{"compound": "tetragonal YAlO2S", "space_group": "P4mm, no. 99", "method": "DFT-PBEsol", "remark": "doubtful", "hole effective mass mh* harmonically averaged over directions [mₑ]": 0.765}